Within r²SCAN+SOC, a Mo dopant on a Ta site in tetragonal HfTaAg (space group P4/nmm) (1 out of 8) (remark: doubtful: it includes the strain energy of another functional's geometry) is found to have a substitution energy of -0.28 eV.

Within HSE, the (110) tetragonal Ru4FeGa5 surface (space group P4/mmm) (thickness t = 6.3 Å) (remark: doubtful: it includes the strain energy of another functional's geometry) is found to have a surface energy of 1.66 J/m².

Within r²SCAN+SOC, Ca substituting for Pt in PtTe2 (space group P-3m1) (1 in 18) is found to have a density of states within about 0.4 eV of the Fermi level of 0.338 states/eV per atom.

Within GGA-PBEsol, an Ir dopant on a Ru site in rhombohedral NaCa3RuO6 (space group R-3c) (1 out of 4) (remark: not the ground state; doubtful) is found to have a net spin moment of the cell of 7 μB and a largest spin moment on one atom of 1.590 μB.

Within r²SCAN, the neutral Rb vacancy (14-fold site) in tetragonal Rb5NaO2Te (space group P4/mmm) (36-site supercell) is found to have a largest shift of a host atom of 0.248 Å.

Within GGA-PBEsol, the (110) orthorhombic La3Pd surface (space group Cmcm) (thickness t = 7.3 Å) is found to have a work function of 2.93 eV.

Pt2Si (space group I4/mmm) was studied in HSE, where its density of states within about 0.4 eV of the Fermi level equals 0.205 states/eV per atom, its shear modulus (Hill average) equals 82.76 GPa, its Young's modulus (Hill average) equals 221.8 GPa, its elastic constant C11 equals 333.9 GPa, its elastic constant C12 equals 224.6 GPa and its elastic constant C13 equals 171.3 GPa.

Within HSE, tetragonal TiCuSb (space group I4/mmm) is found to have a density of states within about 0.2 eV of the Fermi level of 0.403 states/eV per atom.

Within r²SCAN+rVV10, the (11-20) hexagonal RbNiBr3 surface (space group P63/mmc) (thickness t = 7.2 Å) (remark: not the ground state; doubtful: it includes the strain energy of another functional's geometry) is found to have a surface energy of 0.22 J/m².

the (001) orthorhombic NbPtGe surface (space group Pnma) (thickness t = 7.5 Å) was studied in HSE (remark: doubtful: it includes the strain energy of another functional's geometry), where its surface energy equals 2.01 J/m².

Within GGA-PBEsol, the neutral Ga vacancy (5-fold site) in tetragonal La2CuZn4Ga3 (space group P-4m2) (30-site supercell) is found to have a density of states within about 0.4 eV of the Fermi level of 0.533 states/eV per atom.

Within GGA-PBEsol, a (110) film of PtAg (about 8 Å thick ({100} on the underlying cubic axes), with Au for the outermost Ag) is found to have a mean distance to the nearest neighbour of 2.755 Å, a height between the outermost atoms of 6.043 Å and a distance from a replaced site to the nearest atom of the rest of the film of 2.808 Å.

tetragonal Nb4CoAs (space group P4/mcc) was studied in GGA-PBEsol, where its density of states within about 0.4 eV of the Fermi level equals 0.835 states/eV per atom.

Within r²SCAN, the (100) surface of GaAlN2 (space group Pca21) (10.9 Å film) is found to have an ionization energy of 5.84 eV.

the (010) orthorhombic RbKC2 surface (space group Pnma) (thickness t = 14.3 Å) was studied in PET-MAD-S 1.6 (machine-learned potential), where its surface energy equals 0.27 J/m².

Within HSE, Cl substituting for Se in Nb5Se4 (space group I4/m) (1 in 12) is found to have a substitution energy of 1.48 eV.

A neutral H interstitial in Hf4NbN4 (space group I4/m) (36-atom cell) was studied in GGA-PBEsol, where its density of states within about 0.4 eV of the Fermi level equals 0.299 states/eV per atom.

Within MS-B86bl, a neutral Pt vacancy (site 1 of 2) in HfTiPt2Se8 (space group P2/m) (24-atom cell, from the pure elements) (remark: doubtful: it includes the strain energy of another functional's geometry) is found to have a formation energy of 3.33 eV.

Ag substituting for Bi in Zr6RhBi2 (space group P-62m) (1 in 6) was studied in r²SCAN+rVV10, where its substitution energy equals 1.85 eV.

Within PBEsol+D3(BJ), a film, in (10-10) orientation, of Mg5Cu (~9 Å thick ({11-20} of the parent hexagonal lattice), outermost Mg replaced by In) is found to have a work function of 4.13 eV.

A Sr dopant on a Na site in cubic NaCrF6 (space group Fm-3m) (1 out of 4) was studied in v2-sregTM (remark: doubtful: the run may have ended in a false, metastable or unconverged electronic or spin state), where its density of states within about 0.4 eV of the Fermi level equals 0.417 states/eV per atom.

Within r²SCAN, tetragonal BaSrW2O8 (space group I-4) is found to have a volume of 15.8 Å³ per atom.

Within r²SCAN, the (110) cubic MgScCuZn surface (space group F-43m) (thickness t = 9.0 Å) is found to have a surface energy of 1.30 J/m².

Within SevenNet-l3i5 (machine-learned potential), tetragonal HfTi2C2N (space group I4mm) is found to have a lowest optical phonon at the zone centre (negative if imaginary) of 157.4 cm⁻¹.

Within HSE, Ba6Mg6AsP5H6 (space group P31m) is found to have a calculated band gap of 2.58 eV.

Within PET-OMat-S (machine-learned potential), a Ga dopant on a Si site (6-fold site) in monoclinic HfGe2Si3N8 (space group C2/m) (1 out of 6) is found to have a substitution energy of 2.53 eV.

Within GGA-PBEsol, the (11-20) trigonal Rh3Zn2Sb surface (space group P-3m1) (thickness t = 8.7 Å) is found to have a work function of 4.90 eV.

The (100) surface of Co2WSi2 (space group I4/mmm) (3.5 Å film) was studied in HSE12s (remark: doubtful: it includes the strain energy of another functional's geometry), where its surface energy equals 0.90 J/m².

A neutral Mo antisite on the Ir site (next to 12 Ir) in cubic MoIr7 (space group Fm-3m) (32-site supercell) was studied in r²SCAN, where its density of states within about 0.4 eV of the Fermi level equals 0.779 states/eV per atom.

A neutral Cd antisite on the Po site in cubic CdPo (space group F-43m) (Cd-rich limit, 32-atom supercell) was studied in r²SCAN+rVV10, where its formation energy equals 2.41 eV.

In substituting for Hg in HgCr2O4 (space group Fd-3m) (1 in 4) was studied in GGA-PBEsol (remark: doubtful: the moment doesn't fit the electron count, so bands are partly filled on this k-mesh), where its density of states within about 0.4 eV of the Fermi level equals 0.191 states/eV per atom, its spin polarisation near the Fermi level equals 23.16 %, its net spin moment of the cell equals 23.94 μB and its largest spin moment on one atom equals 2.854 μB.

Within GGA-PBEsol, the neutral Ni vacancy (next to 8 Ni, 2 Ru and 2 Zn) in tetragonal RuNi6Zn (space group P4/mmm) (32-site supercell) is found to have a density of states within about 0.4 eV of the Fermi level of 1.410 states/eV per atom, a spin polarisation near the Fermi level of -0.86 %, a net spin moment of the cell of 1.199 μB and a largest spin moment on one atom of 0.123 μB.